With vdW-DF2, we obtain for Ba₄MgCuGe₄O₁₄ (space group P4̄, tetragonal) a largest on-site spin moment of 0.613 Bohr magnetons.
Calculations on a neutral Cu vacancy (site 1 of 2) in TiCu3S4 (space group I-42m) (32-atom cell, from the pure elements) with DFT-r2SCAN yield a formation enthalpy of 1.52 eV.
Calculations on Fe4Pd2Pt3 (space group Fmm2) with DFT-r2SCAN (remark: doubtful: the cells may differ in a second way, such as a distortion that only some of them made, so their differences needn't come from the stated change) yield a mean nearest-neighbour distance of 2.662 Å, a unit-cell edge length a of 3.870 Å, a cell parameter along the b axis of 11.75 Å, a length of lattice vector c of 11.15 Å, a mean Pd–neighbor distance (12 nearest neighbors) of 2.712 Å and a mean Pt–neighbor distance (12 nearest neighbors) of 2.715 Å.
With DFT-HSE06, we obtain for the Hf₄ZnAlN₂ (112̄0) surface (space group P6̄m2, hexagonal) (4.8 Å film) (remark: doubtful: it includes the strain energy of another functional's geometry) a surface energy σ of 2.09 J/m².
Calculations on a phosphorus-for-tellurium substitution (P(Te)) (site 2 of 2) in Cu₂CdSnSeTe₃ (space group Cm, monoclinic) (8.33% P) with DFT-r2SCAN yield a unit-cell edge length a of 8.614 Å, a cell parameter along the b axis of 8.645 Å, a length of lattice vector c of 7.391 Å, a ⟨d_NN⟩ (dopant site, 4-fold coordination) of 2.374 Å and a relative change in volume per atom of -2.305 %.
With DFT-r2SCAN, we obtain for CaPdAgSi₂ (space group I4̄m2, tetragonal) a volume per atom of 18.1 Å^3/atom.
Calculations on a neutral potassium-site vacancy (V(K)) in RbKCaH₄ (space group I4mm, tetragonal) (35-atom cell, from the pure elements) with PET-OMat-S (machine-learned potential) yield a formation enthalpy of 2.17 eV.
With r2SCAN+SOC, we obtain for Ta₃V₃Si₂ (space group R32, rhombohedral) a volume per atom of 14.7 Å^3/atom.
Calculations on the Ga₄AlN₂As₃ (112̄0) surface (space group R3m, rhombohedral) (7.3 Å film) with DFT-HSE06 yield an ionization potential (IP) of 5.45 eV.
Calculations on PdGeSe (space group Pca21) with PET-OMat-S (machine-learned potential) yield a Debye temperature (elastic) of 285.4 K.
With DFT-r2SCAN, we obtain for the (010) surface of Hf3Pt2PdZnIn2 (space group Amm2) (12.9 Å film) a vacuum work function of 4.30 eV.
Calculations on the KBaHgSb (110) surface (space group F4̄3m, cubic) (5.8 Å film) with DFT-HSE06 yield a surface energy σ of 0.29 J/m².
Calculations on an aluminum-for-gallium substitution (Al(Ga)) in AgCd₂GaSe₄ (space group I4̄2m, tetragonal) (1 in 5) with DFT-PBEsol yield a ΔE_sub of -0.67 eV.
Calculations on Pt substituting for Ge in Heusler FeCo2Ge (space group Fm-3m) (1 in 8) with DFT-r2SCAN yield a density of states within about 0.4 eV of the Fermi energy of 0.343 states/eV per atom, a spin polarisation of the electronic states near the Fermi level of -1.18 %, a net spin magnetization integrated over the cell of 47.29 Bohr magnetons and a largest on-site spin moment of 3.119 Bohr magnetons.
With DFT-PBEsol, we obtain for the MgZn₃S₃Se (112̄0) surface (space group P3m1, trigonal) (3.9 Å film) a surface energy σ of 0.41 J/m².
Calculations on a lead-for-silver substitution (Pb(Ag)) in ordered Sr₀.₇₅Ca₀.₂₅Ag (space group P4/mmm, tetragonal) (1 in 16) with PET-OMat-S (machine-learned potential) yield a ΔE_sub of -0.72 eV.
With r2SCAN+D3(BJ), we obtain for the Au₂Ag (100) surface (space group Cmcm, orthorhombic) (4.1 Å film) a surface energy σ of 1.41 J/m².
Calculations on the LuFeNO (110) surface (space group P4/mmm, tetragonal) (9.2 Å film) with DFT-PBEsol yield a surface energy σ of 0.85 J/m².
With SevenNet-0+D3(BJ) (machine-learned potential), we obtain for Bi2Te2Se (space group Cm) a shear modulus (VRH average) of 10.99 GPa, a Hill Young's modulus E_H of 29.94 GPa, an excess enthalpy over a mechanical mixture of R3m Bi₂Te₃ and R3m Bi₂Se₃ of 3.368 meV per atom and a Poisson's ratio from the Hill-averaged bulk and shear moduli of 0.362.
With DFT-PBEsol, we obtain for Ni₅Al₃ (space group Pbam, orthorhombic) a volume per atom of 11.3 Å^3/atom.
With DFT-PBEsol, we obtain for the NdNiSb₂ (100) surface (space group P4/nmm, tetragonal) (4.3 Å film) a total magnetic moment per atom of 0.84 μB/atom.
Calculations on Pt₃Ni₄ (space group Immm, orthorhombic) with DFT-r2SCAN yield an enthalpy of formation of -0.11 eV per atom.
With HISS, we obtain for the MgRuCoSi (110) surface (space group F4̄3m, cubic) (8.2 Å film) a theoretical band gap of 0.00 eV.
With HISS, we obtain for the Lu₂TlF₇ (100) surface (space group Cmmm, orthorhombic) (10.3 Å film) a theoretical band gap of 6.84 eV.
Calculations on In3Ga2P5 (space group I-4m2) with v2-sregTM yield a theoretical band gap of 1.17 eV.
Calculations on MgLa₂MnC (space group P4/mmm, tetragonal) with PBEsol+DMFT yield a maximum PM-phase persistent d-shell moment of 2.800 Bohr magnetons and a maximum instantaneous local moment of a d shell of 3.163 Bohr magnetons.
With DFT-PBEsol, we obtain for the (100) surface of BaNiGa3 (space group I4mm) (11.0 Å film) a theoretical band gap of 0.00 eV.
With DFT-r2SCAN, we obtain for a neutral iron-site vacancy (V(Fe)) in ferric arsenate (space group C2, monoclinic) (24-atom cell) a net spin magnetization integrated over the cell of 4 Bohr magnetons and a largest on-site spin moment of 3.896 Bohr magnetons.
Calculations on Ag2In3 (space group C2/m) with rev-vdW-DF2 yield a density of states within about 0.2 eV of the Fermi energy of 0.365 states/eV per atom.
With DFT-r2SCAN, we obtain for the Ti₂InN (112̄0) surface (space group R3̄m, rhombohedral) (6.1 Å film) a mean nearest-neighbour distance of 2.237 Å, a distance between the top and bottom atomic planes of the slab of 4.881 Å and a shortest interatomic distance of 1.948 Å.
With DFT-PBEsol, we obtain for Mn₄FeNi₅ (space group P4/mmm, tetragonal) a total magnetic moment per atom of 2.07 μB/atom.
Calculations on the Co₂GaGe₂ (0001) surface (space group P3̄m1, trigonal) (14.1 Å film) with WC yield a density of states within about 0.2 eV of the Fermi energy of 0.438 states/eV per atom.